Calculated properties

Formula  Space group  Functional  Net moment [μB per atom]
MoAl5  R-3c  r2SCAN meta-GGA  0.00